Formula; Space group; Functional; Result
Hf4BC2; Cmcm; DFT (r2SCAN); bulk resistivity times mean free path along the axis where the product is largest 30.2 ×10⁻¹⁶ Ω m²
Ti2MnRh; P4/mmm, no. 123; DFT (r2SCAN); bulk resistivity times mean free path along the axis where the product is largest 40.1 ×10⁻¹⁶ Ω m²
SrCu2In2; C2/m, no. 12; DFT (r2SCAN); bulk resistivity times mean free path along the axis where the product is largest 15.5 ×10⁻¹⁶ Ω m²
NiInS2; Cc; DFT (r2SCAN); "bulk resistivity times mean free path along the axis where the product is largest 210 ×10⁻¹⁶ Ω m²; spin polarization of the current -64 %"